Q: What does rVV10 give for Ga7InS2Se6 (space group P3m1) (ε_[11-20] = +1%, uniaxial)?
A: The strain energy per atom is 0.590 meV/atom and the stress along the uniaxial loading direction (positive for tension) is 0.713 GPa.

Task: estimate the r2SCAN result for antiperovskite Ca3OSn (space group Pm-3m) (ε_[111] = -3%, uniaxial).
Answer: strain energy per atom 8.418 meV/atom and stress along the uniaxial loading direction (positive for tension) -4.072 GPa

Task: estimate the LDA result for MgS2SeZn2 (space group I-4m2) (sheared by +0.75% between the [110] and [001] axes).
Answer: strain energy per atom 0.119 meV/atom and σ_shear 0.243 GPa

Q: What does MACE-MPA-0 (machine-learned potential) give for AlN7Sc5Y (space group R3m) (-3% [1-100] uniaxial strain, lateral dimensions fixed)?
A: The strain energy per atom is 13.17 meV/atom and the stress along the uniaxial loading direction (positive for tension) is -12.60 GPa.

Q: What does BKS (force field) give for β-cristobalite silicon dioxide (space group I-42d) (+2% [110] uniaxial strain, lateral dimensions fixed) (remark: doubtful)?
A: The strain energy per atom is 4.355 meV/atom and the stress along the uniaxial loading direction (positive for tension) is 4.119 GPa.

Task: estimate the PET-OMAD-S (machine-learned potential) result for polar orthorhombic hafnium dioxide (space group Pca21) (ε_[100] = +0.5%, uniaxial).
Answer: strain energy per atom 0.254 meV/atom and stress along the uniaxial loading direction (positive for tension) 1.534 GPa

Task: estimate the r2SCAN result for Hf4Si4TaW3 (space group I-42m) ((001) plane strained biaxially by -2.25%, remaining dimensions unchanged).
Answer: strain energy per atom 26.64 meV/atom and average in-plane stress (tensile positive) -11.88 GPa

Q: What does PBEsol give for BGa2N2P (space group Imm2) (+2% [001] uniaxial strain, lateral dimensions fixed)?
A: The strain energy per atom is 4.162 meV/atom and the stress along the uniaxial loading direction (positive for tension) is 5.900 GPa.